Calculated properties

With r2SCAN+rVV10//rev-vdW-DF2, we obtain for the reaction Mo(cyclo[CCHCHCHCH])* → Mo* + cyclo[CCHCHCHCH]* on Si-terminated tetragonal MoSi2(112) (remark: the same calculation in rev-vdW-DF2 missed its lab check) an activation barrier from the adsorbed reactant of 3.34 eV.
Calculations on the MoO(OH)Cl$_2$* fragmentation step giving MoOCl$_2$* + OH* on an Mo(321) slab with RPBE//rev-vdW-DF2 (remark: further bonds break past the saddle) yield an activation barrier from the adsorbed reactant of 0.42 eV.